monoclinic HfO$_2$($\bar{1}$11) hydroxylated to 2.3 OH/nm² at terminal sites and 2.3 OH/nm² at bridging sites, reaction [C4H9S]* + HfCl4 → Cl* + [C4H9S]HfCl3* at a full inhibitor layer of butanethiol (bound by BuSH + OH* → C4H9S* + H2O; 3.8 per nm²), supercell area 1.31 nm², p$_{gas}$ = 10 Pa; transition-state theory on r2SCAN+rVV10 (remark: not checked against measurements; from a constrained structure, not a true saddle; the top may be a constrained point on the way into the layer; the top of the way in, as none of the reaction's own was located; with estimated vibrations); Arrhenius activation energy of the surface reaction starting from the adsorbed state at 250 °C: 0.80 eV; log10 of the pre-exponential factor for the reaction from the adsorbed state in s⁻¹ at 250 °C: 14.0; log10 k$_{fwd}$ (k$_{fwd}$ in s⁻¹, adsorbed reactant) at 250 °C: 6.3; log10 of the site-normalised forward rate (s⁻¹) at 250 °C, reverse step neglected: 1.4